r²SCAN+rVV10 gives Ba2PN3 (space group Cmce) a bulk modulus of 91 GPa. r²SCAN+rVV10 predicts that ordered CsSn0.5Ge0.5Te2 (space group P21/c) has a bulk modulus of 14 GPa. r²SCAN predicts that VFeSb (space group F-43m) has a bulk modulus of 66 GPa. r²SCAN+U gives ramsdellite MnO2 (space group Pnma) a bulk modulus of 148 GPa. As measured, MnO2 (pyrolusite, P42/mnm) has a bulk modulus of 260 GPa (isothermal). r²SCAN gives K2CuVSe2S2 (space group C2) a bulk modulus of 22 GPa. r²SCAN+rVV10 predicts that InSnBi (space group P63/mmc) has a bulk modulus of 52 GPa. r²SCAN gives Cs6CdGeSb4 (space group P21/m) a bulk modulus of 10 GPa. r²SCAN gives Ra6IrPt2 (space group C2/m) a bulk modulus of 13 GPa. r²SCAN predicts that FeRuSi3 (space group P21/c) has a bulk modulus of 205 GPa. r²SCAN gives double perovskite Sr2DyTaO6 a bulk modulus of 152 GPa. r²SCAN gives Na3Mg6Al(PO4)6 (space group R-3c) a bulk modulus of 112 GPa. r²SCAN+U predicts that Pb2CrVO7F (space group P21) has a bulk modulus of 40 GPa. r²SCAN gives Mg13Ti5O12N6 (space group C2/m) a bulk modulus of 195 GPa. r²SCAN+rVV10 gives BaGa2Te4 (space group P4/nbm) a bulk modulus of 26 GPa. r²SCAN+U predicts that Li2CoFeO4 (space group R-3m) has a bulk modulus of 147 GPa. r²SCAN predicts that Hf4NiSi (space group P4/mcc) has a bulk modulus of 143 GPa.